Computed values

When Tl4CeY3S8 (space group R-3m) is calculated with r²SCAN+rVV10, the average Bader charge of Tl is 0.61 e, the average Bader charge of Ce is 1.86 e, the average Bader charge of Y is 2.02 e and the average Bader charge of S is -1.30 e.